Computed values

tetragonal NiPdIn2 (P4/mmm) | HSE (remark: doubtful: it includes the strain energy of another functional's geometry) | PdIn–NiIn mixing energy (Pm-3m endmembers as reference) 29.46 meV/atom